| formula | space group | system | method | remark | result |
|---|---|---|---|---|---|
| ZnSnSi2O7 | C2/c | neutral Zn on the Sn site (Zn_{Sn}), 44 atoms per supercell | r2SCAN | - | mean outward shift of the defect site's first shell of neighbours 0.029 Å; largest shift of a host atom 0.128 Å |
| Pt5AlSn intermetallic | P4/mmm | neutral Pt vacancy defect (v_{Pt}) (11-fold site), 28 atoms per supercell | r2SCAN+SOC | - | density of states within about 0.4 eV of the Fermi level 0.464 states/eV per atom |
| ScHf3Pt2 | Pmc21 | (110) surface, 7.9 Å film | BLYP | - | work function 3.06 eV |
| VRuRh4 | P2/m | - | PBEsol | - | elastic Debye temperature 522.2 K |
| TiIrZn2 intermetallic | F-43m | (110) surface plane, 10.8 Å thick | PBEsol | doubtful: the cell's symmetry or starting geometry may have kept it from a lower structure | surface energy 1.78 J/m² |
| scandium niobium silicide Sc2NbSi2 | P4/mbm | Zr at the Sc position (Zr_{Sc}), 1 in every 12 substituted | r2SCAN+SOC | - | density of states within about 0.4 eV of the Fermi level 0.731 states/eV per atom |
| Bi2S2Se | Immm | (010) surface, 13.8 Å film | r2SCAN | - | ionization potential 5.45 eV |
| Ti2NbAl3 intermetallic | P-3m1 | (11-20) surface plane, 4.5 Å thick | BEEF-vdW | - | work function 4.26 eV |
| D019 Ti3In | - | Mo at the Ti position (Mo_{Ti}), 1 in every 18 substituted | PET-OMat-S (machine-learned potential) | - | substitution energy 0.23 eV |
| Ti8Al2CN3O2 | Cm | - | MACE-MPA-0 (machine-learned potential) | - | transverse speed of sound in a polycrystal 4.210 km/s; elastic Debye temperature 618.1 K |
| strontium niobium titanium oxide Sr3NbTi2O9 | Cmmm | - | r2SCAN | - | density of states within about 0.4 eV of the Fermi level 0.189 states/eV per atom |
| Ti2Al3 intermetallic | - | (100) surface slab, parent-cubic {110} orientation, thickness of about 8 Å, with replacement of the outermost aluminum by germanium | r2SCAN | - | work function 3.85 eV |